How well do first-principles methods describe V8C7 (P4332)?

C44. Calculations give 178 GPa with r2SCAN meta-GGA. Measurements give 159 GPa.